crystal; space group; theory; result
NbNiTa2; P4/mmm; r²SCAN; "density of states within about 0.2 eV of the Fermi level 0.954 states/eV per atom; mean Fermi velocity 3.812 10⁵ m/s"
CrK2O2; P-3m1; r2SCAN+rVV10; "density of states within about 0.2 eV of the Fermi level 0.155 states/eV per atom; spin polarisation near the Fermi level 0.91 %; largest spin moment on one atom 2.668 μB"